Simulation summary

r2SCAN's harmonic phonons, and in part a learned potential's expansion of a structure that it relaxed and DFT didn't run on AgZn6AlTe2S6 (Cm) finished: band-gap ZPR with r2SCAN phonons = -110 meV, Eg(300 K) − Eg(static) with r2SCAN phonons = -204 meV, temperature derivative of the energy gap at T ≈ 300 K, with r²SCAN phonons = -0.478 meV/K
r2SCAN's harmonic phonons, and in part a learned potential's expansion of a structure that it relaxed and DFT didn't run on vaterite-type YBO₃ (C2/c, #15) finished: band-gap ZPR with r2SCAN phonons = -726 meV, Eg(300 K) − Eg(static) with r2SCAN phonons = -854 meV, temperature derivative of the energy gap at T ≈ 300 K, with r²SCAN phonons = -0.807 meV/K
r2SCAN's harmonic phonons, and in part a learned potential's expansion of a structure that it relaxed and DFT didn't run on chalcopyrite AlAgS₂ finished: band-gap ZPR with r2SCAN phonons = -156 meV, Eg(300 K) − Eg(static) with r2SCAN phonons = -246 meV, temperature derivative of the energy gap at T ≈ 300 K, with r²SCAN phonons = -0.503 meV/K